First-principles data

r2SCAN meta-GGA gives the hexagonal BiSnCs (10-10) surface (P63mc) (7.9 Å film) a mean nearest-neighbour (NN) spacing of 3.272 angstrom, a film thickness t from the outermost nuclear positions of 7.500 angstrom and a shortest interatomic contact of 2.921 angstrom.

DFT (PBEsol) predicts that the (11-20) surface of Ba2PdGe (R3m) (6.7 Å film) has a γ_surf of 0.6 J/m².